Calculated properties

Compound	Space group	Theory	Remark	Effective mass of electrons [m_e]
KO4Br	No. 88	r2SCAN	-	0.86
GeSi2	No. 74	LDA	doubtful	0.33